| Compound | Space group | Theory | a [Å] | Cell parameter along the c axis [Å] |
|---|---|---|---|---|
| Ni₂HfAs₂ | P3̄m1 | DFT-r2SCAN | 3.935 | 5.898 |